a mean-field microkinetic model on rev-vdW-DF2 (worse than guessing on published processes) run on thermal ALD of Mo on Mo(110) from MoHCp(CO)3, then O2, doses: 10 Pa for 2 s then 100 Pa for 10 s, with 5 s purges (remark: this model missed its lab check; the model has no sink for the precursor's carbon, so any that stays limits growth; saturation is unsure, as dense layers rebuild the surface; no growth of Mo, with solid MoO2 favoured; that may be false, as this functional puts deposition too far uphill) finished: net Mo growth per cycle (100 °C) = 0.00 atoms/nm², net Mo growth per cycle (200 °C) = 0.00 atoms/nm²
r2SCAN+rVV10 run on low-cristobalite SiO₂(101) with 4.9 single silanol groups per square nanometre, reaction B-O-H* + Hf(NMe2)4 → B-O-Hf(NMe2)3* + HNMe2 (next cycle's ligand exchange; following O-H* + BCl3 → O-BCl2* + HCl and then O-BCl2* + H2O → O-BCl(OH)* + HCl and then O-BCl(OH)* + H2O → O-B(OH)2* + HCl; the grafted B is bonded to one O of the surface), surface cell area 1.63 nm² (remark: this method missed its lab check on barriers; a lower path may exist) finished: activation barrier (from the adsorbed state) = 0.52 eV, transition-state energy (relative to the separated reactants) = -1.43 eV, reverse barrier (from the adsorbed products) = 1.31 eV, overall barrier (largest rise from any state to a later one, desorption included) = 1.59 eV
GGA-PBEsol run on P21/c monoclinic phase of Hf₀.₅Zr₀.₅O₂ with Gd dopants at 6.25% of cation sites and charge-neutralizing O vacancies at 1.56% of sites, epitaxially strained to the (001) plane of the polar phase at +2% biaxial strain, in its own lowest-energy orientation, single Hf₁₅Zr₁₅Gd₂O₆₃ SQS (remark: not checked against measurements) finished: shortest edge of the pseudocubic cell = 5.154 Å, middle edge of the pseudocubic cell = 5.165 Å, longest edge of the pseudocubic cell = 5.364 Å
ωB97M-V/C-PCM//B3LYP-D4 with no outer waters and a literature proton hydration energy run on aqueous deprotonation with ligand loss [Mg(HO₂)(H₂O)₅]⁺ → [Mg(HO₂)(OH)(H₂O)₃] + H₂O + H⁺, ligand, in any protonation state: peroxide (remark: the same calculation in ωB97M-V/SMD missed its lab check) finished: pKa at 25 °C = 13.2
r2SCAN-D4//ωB97X-D3(BJ) run on gas-phase ion-pair formation e⁻ + TeHMe → TeH⁻ + CH3⁺ + e⁻ (remark: not checked against measurements) finished: thermochemical threshold energy at 0 K = 10.19 eV
PBE0-D3(BJ)//ωB97X-D3(BJ) run on the gas-phase ion-pair formation e⁻ + Mo(CO)2(PMe3) → Mo(CO)2⁻ + PMe3⁺ + e⁻ (remark: not checked against measurements) finished: thermochemical threshold energy at 0 K = 8.82 eV
r²SCAN run on W (Im-3m), unsupported nanowire of diameter 1.7 nm with its axis along [100], made, periodic cell of 45 atoms, current parallel to the wire at 300 K, weighted by atomic-sphere projections (remark: the k-mesh may miscount a channel) finished: share of the ballistic conductance (on the undercoordinated atoms) = 71.0 %
r2SCAN + Landauer transport run on Rh/TaN/Rh sandwich with fcc (111) metal and a 7-plane, Ta-terminated B1 TaN(111) interlayer, bottom-to-top order, 4:3:4 commensurate interface supercell (surface cells per layer), max. strain 0.1%, layer-to-layer twist of close-packed rows 30°, then 30°, top and bottom electrodes aligned (remark: this method missed its lab check on sharp joins of pure metals; an idealized interface; it has moments that may be an artifact) finished: specific resistance = 1.26 fΩ m², mean electron reflection probability = 73.5 %, Landauer conductance per area = 0.5852 ×10¹⁵ S/m²